Simulation summary

r2SCAN + harmonic transition-state theory predicts that a threefold-coordinated Ge with a dangling bond, bonded to two Ge and one Si, near the interface of SiO2 on strain-relaxed Si0.25Ge0.75(001) (0.5 Å into the Si0.25Ge0.75 from interface 2, total charge 0, reaction: Ge• + H2 → Ge-H + H) (remark: one path at one site in one model; the released atom ends up bonded, not free; only H's modes are counted, with one too many at the saddle; no tunnelling; the same calculation in HSE06 missed its lab check) has a reverse H/D kinetic isotope effect at 125 °C of 2.0 and a reverse H/D kinetic isotope effect at 400 °C of 1.4.
rev-vdW-DF2//r2SCAN+rVV10 gives benzotriazole adsorbed on fluorinated monoclinic HfO2(-111), with 18.3 F per nm² (coverage 0.76 per nm², intact) (remark: not checked against measurements; the surface is metastable, as it has a lower form; a bond of the surface opens) an adsorption energy, defined as E(adsorbate/surface) − E(surface) − E(free adsorbate) of -1.35 eV.
optB88-vdW//rev-vdW-DF2 gives the carbon-depositing step CNH2* → NH2* + C* on the (321) face of molybdenum (remark: the same calculation in rev-vdW-DF2 missed its lab check) an energy barrier for the surface reaction from the adsorbed initial state of 0.82 eV.
r2SCAN+rVV10 gives the reaction Ru(tmm)(CO)2* + H2 → Ru(tmm)(CO)2(H2) (which leaves the surface) on AlN(0001), with NH2 on three in four of the top Al atoms and NH3 on the rest, carrying the product of Ru(tmm)(CO)3 → Ru(tmm)(CO)2* + CO (1.00 nm² cell) (remark: the polar slab has an unscreened field; the precursor's own reaction is doubtful) a dTS(Ru–H) of the bond formed in the reaction of 2.44 Å, a dTS(Ru–N) of the bond cleaved in the reaction of 3.59 Å, a lower bound on the imaginary frequency of the transition state of 68 cm⁻¹ and a zero-point correction to the TS energy referenced to the separated reactants of 0.04 eV.
hybrid DFT (HSE06) gives the V_O-2H complex in a-InGaZnO with In:Ga:Zn = 2:1:1 (mean over sites) (remark: a learned potential made the glass; not checked against measurements; a larger cell would probably lower r2SCAN's barrier at some sites) a H2 formation barrier from two metal-bound H (lowest single hop, charge state 0) of 1.41 eV.
B3LYP-D4/C-PCM gives the third transition state in the aqueous cleavage of the Si-O bond of Si(OH)3-OSiH3 (a cluster model of SiO2) by water (helped by NH4⁺) (3 further explicit waters, etchant at 1 mol/L, associative path; at this point: Si-O breaks) a distance between the central Si and the leaving O of 2.190 Å and an unsigned wavenumber of the imaginary mode of 121 cm⁻¹.
ωB97M-V//ωB97X-D3(BJ) gives the gas-phase ion-pair formation e⁻ + AlEtCl → AlEt⁺ + Cl⁻ + e⁻ (remark: not checked against measurements) a thermochemical threshold at 0 K of 7.41 eV.
DFT (r2SCAN) predicts that O-vacancy defect near the interface between Si4O5N2 and Si(001) (0.8 Å into the amorphous Si4O5N2 from interface 1, total charge +1, reaction: among the atoms of Si-H-Si, a step that breaks Si-H and forms N-H) (remark: one path at one site in one model; a more direct path may be much lower; not checked against measurements) has a forward barrier height of 2.99 eV and a reverse reaction barrier of 1.57 eV.
scalar-relativistic r2SCAN gives the isolated neutral Li–Mn diatomic system (lowest electronic state found, relative to the separate atoms) (remark: not checked against measurements) a two-body interaction energy at 1.3 Å separation of 5.605 eV, a two-body interaction energy at 1.4 Å separation of 4.078 eV, a two-body interaction energy at 1.5 Å separation of 2.971 eV, a two-body interaction energy at 1.6 Å separation of 2.127 eV, a two-body interaction energy at 1.8 Å separation of 0.961 eV and a two-body interaction energy at 2 Å separation of 0.279 eV.
optB88-vdW//rev-vdW-DF2 predicts that H2O adsorbed on the N-terminated (10-11) surface of ε-TaN (remark: the same calculation in rev-vdW-DF2 missed its lab check) has an energy of adsorption (negative = exothermic) of -1.31 eV.
RPBE//rev-vdW-DF2 predicts that the reaction Ni(dmap)* → Ni* + dmap* on Ni/Si-terminated NiSi(111) (dmap: 1-dimethylamino-2-propoxide) has an energy barrier for the surface reaction from the adsorbed initial state of 1.11 eV.
hybrid DFT (HSE06) gives an O monovacancy adjacent to an O monovacancy in monoclinic Ga2O3 (in its lowest form at each charge) (remark: its two charges lie on unlike sites or axes; not checked against measurements) a (+2/0) charge transition level above the VBM at -1.5% hydrostatic volume change of 2.914 eV, a (+2/0) charge transition level above the VBM at +1.5% hydrostatic volume change of 2.998 eV, a (+2/0) charge transition level above the VBM at -2% biaxial strain in the (001) plane of 2.872 eV, a (+2/0) charge transition level above the VBM at +2% biaxial strain in the (001) plane of 2.960 eV, a Fermi level above EV at which the stable charge state changes between +2 and 0, at -1% strain under uniaxial stress along [100] of 2.990 eV and a Fermi level above EV at which the stable charge state changes between +2 and 0, at +1% strain under uniaxial stress along [100] of 2.922 eV.